ordered In0.5Al0.5N (space group I-42d, tetragonal), neutral interstitial oxygen atom, vs. pure elements, 32 atoms/cell / DFT (LDA) / formation energy: 0.50 eV
VWMo2Si8 (space group I-4m2), neutral Si vacancy (next to 2 Mo, 5 Si, 2 V and 1 W), 24-atom cell, from the pure elements / DFT-PBE / formation energy: 2.90 eV
Cd4Zn4STe7 (space group P1), neutral Cd vacancy (site 3 of 4), 32-atom cell, from the pure elements / DFT-r2SCAN (remark: doubtful: it includes the strain energy of another functional's geometry) / formation energy: 2.73 eV
ordered Ge1.5Si1.5N4 (space group R3, rhombohedral), neutral silicon interstitial, vs. pure elements, 28 atoms/cell / LAK (remark: doubtful: it includes the strain energy of another functional's geometry) / formation energy: 8.39 eV
BaPbSn2O6 (space group Amm2, orthorhombic), neutral lead antisite on the tin site, vs. pure elements, 30 atoms/cell / revPBE+D3(BJ) (remark: doubtful: it includes the strain energy of another functional's geometry) / formation energy: 3.09 eV
O3-sodium cobalt oxide (space group R-3m, rhombohedral), neutral oxygen vacancy defect, vs. pure elements, 28 atoms/cell / DFT (LDA) (remark: doubtful: it includes the strain energy of another functional's geometry) / formation energy: 4.18 eV
ordered Sn0.5Si0.5C (space group P3m1, trigonal), neutral tin vacancy defect (site 2 of 3), vs. pure elements, 36 atoms/cell / SevenNet-0 (machine-learned potential) / formation energy: 4.89 eV
LaOI (space group P4/nmm), neutral H interstitial, 24-atom cell, from the pure elements / PW91 (remark: doubtful: it includes the strain energy of another functional's geometry) / formation energy: 2.90 eV
Mg2Zn4Se3Te3 (space group P3m1), neutral Se vacancy (site 2 of 3), 36-atom cell, from the pure elements / SevenNet-l3i5 (machine-learned potential) / formation energy: 2.96 eV
CsCl-type MgAu, neutral magnesium antisite on the gold site, 32-atom supercell, Mg-rich conditions / SevenNet-l3i5 (machine-learned potential) / formation energy: -0.34 eV
SnPtS2Te2 (space group Cm, monoclinic), neutral tin antisite on the tellurium site (site 1 of 3), vs. pure elements, 24 atoms/cell / revTPSS (remark: doubtful: it includes the strain energy of another functional's geometry) / formation energy: 0.23 eV
ordered Sn0.125Si0.375Ge0.5 (space group Pmm2, orthorhombic), neutral tin antisite on the germanium site (next to 2 Si and 2 Sn), vs. pure elements, 32 atoms/cell / r²SCAN+rVV10 (remark: doubtful: it includes the strain energy of another functional's geometry) / formation energy: 0.46 eV
epsilon-InSe (space group P-6m2), neutral Se vacancy (site 2 of 2), 32-atom cell, Se-rich / vdW-DF-C09 (remark: doubtful: it includes the strain energy of another functional's geometry) / formation energy: 2.37 eV
ordered Ge0.25Si0.75O2 (space group Pmmm, orthorhombic), neutral silicon vacancy defect (site 3 of 3), vs. pure elements, 36 atoms/cell / DFT-PBEsol / formation energy: 14.26 eV
As2Se3, neutral Se vacancy (site 2 of 3) in a sheet, 30-atom cell, As-rich / DFT-r2SCAN (remark: doubtful: it includes the strain energy of another functional's geometry) / formation energy: 1.34 eV
B2NP (space group P3m1), neutral P-on-B antisite (4-fold site), 36-atom cell, from the pure elements / MACE-MPA-0 (machine-learned potential) / formation energy: 2.52 eV
2H-tungsten diselenide, neutral tungsten vacancy defect, 24-atom supercell, Se-rich conditions / PET-OMat-S (machine-learned potential) (remark: doubtful: it includes the strain energy of another functional's geometry) / formation energy: 2.59 eV
Na3Cl2Br (space group P-6m2, hexagonal), neutral sodium vacancy defect (next to 6 Cl), vs. pure elements, 24 atoms/cell / DFT-PBE / formation energy: 4.08 eV
H4CdZnO4 (space group P2/m), neutral O vacancy (3-fold site), 30-atom cell, from the pure elements / r²SCAN+D4 (remark: doubtful: it includes the strain energy of another functional's geometry) / formation energy: 3.40 eV
ordered PdTe0.5Se1.5 (space group P21, monoclinic), neutral selenium vacancy defect (site 2 of 3), vs. pure elements, 24 atoms/cell / SCAN (remark: doubtful: it includes the strain energy of another functional's geometry) / formation energy: 2.02 eV
Sc2Y2AlN5 (space group R3m, rhombohedral), neutral yttrium vacancy defect (site 2 of 2), vs. pure elements, 30 atoms/cell / DFT-PBEsol / formation energy: 8.20 eV
NiAs-type aluminum arsenide (space group P63/mmc, hexagonal), neutral arsenic vacancy defect, 72-atom supercell, As-rich conditions / DFT-PBEsol (remark: doubtful) / formation energy: 1.50 eV
ordered WS0.5Se1.5 (space group P-1, triclinic), neutral selenium vacancy defect (site 3 of 3), vs. pure elements, 24 atoms/cell / PET-OMat-S+D3(BJ) (machine-learned potential) / formation energy: 3.21 eV
ordered TaSe1.5S0.5 (space group P3m1, trigonal), neutral sulfur antisite on the selenium site (site 3 of 3), vs. pure elements, 24 atoms/cell / DFT (LDA) (remark: doubtful: it includes the strain energy of another functional's geometry) / formation energy: -0.56 eV
Si4GeC3 (space group P-43m), neutral Si interstitial, 32-atom cell, from the pure elements / RPBE+D3 (remark: doubtful: it includes the strain energy of another functional's geometry) / formation energy: 2.20 eV
ordered Cd0.5Zn0.5Te (space group P-4m2, tetragonal), neutral cadmium vacancy defect, vs. pure elements, 32 atoms/cell / DFT (LDA) (remark: doubtful: it includes the strain energy of another functional's geometry) / formation energy: 2.17 eV
TlTi5Se8 (space group C2/m, monoclinic), neutral titanium vacancy defect (site 2 of 3), vs. pure elements, 28 atoms/cell / DFT-PBE / formation energy: 2.24 eV
sodium hydroxide (NaOH) (space group Pbcm, orthorhombic), neutral hydrogen interstitial, vs. pure elements, 24 atoms/cell / DFT-r2SCAN (remark: doubtful: it includes the strain energy of another functional's geometry) / formation energy: 3.18 eV
1T-PtSe2 (space group P-3m1), neutral F interstitial, 27-atom cell, Se-rich / PBE+D3(BJ) / formation energy: 0.05 eV
ordered MoS0.5Te1.5 (space group P3m1, trigonal), neutral sulfur vacancy defect, vs. pure elements, 24 atoms/cell / DFT (LDA) (remark: doubtful: it includes the strain energy of another functional's geometry) / formation energy: 4.03 eV
InGa2N3 (space group P63mc, hexagonal), neutral indium vacancy defect, vs. pure elements, 36 atoms/cell / SevenNet-0 (machine-learned potential) / formation energy: 5.35 eV
PZT 50/50 (Pb2ZrTiO6) (space group P4mm, tetragonal), neutral lead vacancy defect (site 1 of 2), vs. pure elements, 30 atoms/cell / DFT-r2SCAN (remark: doubtful: it includes the strain energy of another functional's geometry) / formation energy: 4.87 eV